Simulation summary

α-cristobalite SiO2(101) surface with a coverage of 4.9 F/nm², etch step (*O)3SiF + H(g) → (*O)2SiHF + *O• (H• breaking the Si-O back bond, from the Si side), supercell cross-section 1.63 nm²
functional: transition-state theory on HSE06-D3(BJ)//r2SCAN+rVV10 with a CCSD(T) cluster correction
remark: this method missed its lab check on barriers; a lower path may exist; semilocal DFT tends to lower or remove radicals' barriers; the saddle may be that of another motion
log10 reaction rate (s⁻¹ per free site, from gas, 1 Torr, 25 °C): -31.5
log10 reaction rate (s⁻¹ per free site, from gas, 1 Torr, 250 °C): -15.8
log10 reaction rate (s⁻¹ per free site, from gas, 1 Torr, 600 °C): -7.5

NH2/NH-terminated β-Si3N4(0001) (6.0 NH2 nm⁻², 6.0 NH nm⁻²), reaction N-H* + InMe3 → N-InMe2* + CH4 (first ligand exchange), periodic surface cell, 1.50 nm²
functional: transition-state theory on RPBE//r2SCAN+rVV10
remark: r2SCAN+rVV10 missed its lab check on barriers
base-10 logarithm of the per-site rate (s⁻¹, per free site) of barrier crossing from the gas at 1 Torr and 100 °C: -16.9
base-10 logarithm of the per-site rate (s⁻¹, per free site) of barrier crossing from the gas at 1 Torr and 200 °C: -13.4
base-10 logarithm of the per-site rate (s⁻¹, per free site) of barrier crossing from the gas at 1 Torr and 300 °C: -11.2
base-10 logarithm of the per-site rate (s⁻¹, per free site) of barrier crossing from the gas at 1 Torr and 400 °C: -9.5

otherwise H-passivated Si(001)-2×1 surface with rebonded SB steps, reaction Si2H6(g) → Si2H5* + H* (dissociative adsorption) at two neighbouring rebonded atoms at a step's foot (bare Ge and bare Ge), periodic surface cell, 4.73 nm²
functional: transition-state theory on RPBE//r2SCAN+rVV10
remark: r2SCAN+rVV10 missed its lab check on barriers
base-10 logarithm of the per-site rate (s⁻¹, per free site) of barrier crossing from the gas at 1 Torr and 400 °C: -0.7
base-10 logarithm of the per-site rate (s⁻¹, per free site) of barrier crossing from the gas at 1 Torr and 600 °C: -0.1
base-10 logarithm of the per-site rate (s⁻¹, per free site) of barrier crossing from the gas at 1 Torr and 800 °C: 0.3
base-10 logarithm of the per-site rate (s⁻¹, per free site) of barrier crossing from the gas at 1 Torr and 1000 °C: 0.6

Si(110) with one H on each top Si atom, etch step I(g) → I (on its neighbour Si), with the surface's Si-Si parted (the first reaction of I• near the Si-Si chain bond of (*Si)(*SiH)2SiI), 1.25 nm^2 surface supercell
functional: transition-state theory on HSE06-D3(BJ)//r2SCAN+rVV10 with a ωB97M-V cluster correction
remark: r2SCAN+rVV10 missed its lab check on barriers; a barrierless path may exist; another bond may react more easily; semilocal DFT tends to lower or remove radicals' barriers; without the halogen atom's spin-orbit coupling
log10 of the rate per empty site in s⁻¹ for gas-phase reactant at 1 Torr crossing the barrier at 25 °C: 4.0
log10 of the rate per empty site in s⁻¹ for gas-phase reactant at 1 Torr crossing the barrier at 250 °C: 4.2
log10 of the rate per empty site in s⁻¹ for gas-phase reactant at 1 Torr crossing the barrier at 600 °C: 4.3

stepped (000-1) surface of 4H-SiC (bilayer step height), all other surface sites capped by H, reaction SiHCl3(g) → SiHCl2* + Cl* (dissociative adsorption) at two neighbouring atoms of a step's edge (bare Si and bare Si), periodic surface cell, 2.62 nm²
functional: transition-state theory on r2SCAN+rVV10
remark: this method missed its lab check on barriers; a lower path may exist; a spin crossing wasn't calculated; a structure isn't fully relaxed; its electronic state is in doubt
base-10 logarithm of the per-site rate (s⁻¹, per free site) of barrier crossing from the gas at 1 Torr and 1100 °C: 2.2
base-10 logarithm of the per-site rate (s⁻¹, per free site) of barrier crossing from the gas at 1 Torr and 1350 °C: 2.3
base-10 logarithm of the per-site rate (s⁻¹, per free site) of barrier crossing from the gas at 1 Torr and 1600 °C: 2.3

hydrogen-passivated germanium (110) surface, reaction Si2H6(g) + H* → SiH3* + SiH4(g) (exchange with a surface group; the molecule's Si atom gives one of its own H atoms to the leaving group, and takes the surface's) at a surface Ge atom, periodic surface cell, 1.36 nm²
functional: transition-state theory on rev-vdW-DF2//r2SCAN+rVV10
remark: not checked against measurements
base-10 logarithm of the per-site rate (s⁻¹, per free site) of barrier crossing from the gas at 1 Torr and 300 °C: -9.5
base-10 logarithm of the per-site rate (s⁻¹, per free site) of barrier crossing from the gas at 1 Torr and 400 °C: -7.6
base-10 logarithm of the per-site rate (s⁻¹, per free site) of barrier crossing from the gas at 1 Torr and 500 °C: -6.2
log10[k(300 °C)/s⁻¹], starting from the adsorbed state: -1.1
log10[k(400 °C)/s⁻¹], starting from the adsorbed state: 0.9
log10[k(500 °C)/s⁻¹], starting from the adsorbed state: 2.5

F-covered amorphous HfO2 (6.7 F atoms/nm²), ligand transfer F* + TiCl4 → Cl* + TiFCl3, which hands Cl to a top Hf atom (originally bonded to 5 F and 1 O), 1.19 nm^2 surface supercell
functional: transition-state theory on RPBE//r2SCAN+rVV10
remark: r2SCAN+rVV10 missed its lab check on barriers; a higher saddle may lie on the way; a lower path may exist; much of the barrier may be the way back from a partly reacted state; one patch of a glass that a learned potential made; the barrier may be largely the molecule's release from another site; the products lie above the transition state; the surface is metastable, as it has a lower form; this method's largest rise lies between other states
log10 of the rate per empty site in s⁻¹ for gas-phase reactant at 1 Torr crossing the barrier at 150 °C: -5.0
log10 of the rate per empty site in s⁻¹ for gas-phase reactant at 1 Torr crossing the barrier at 250 °C: -3.9
log10 of the rate per empty site in s⁻¹ for gas-phase reactant at 1 Torr crossing the barrier at 350 °C: -3.0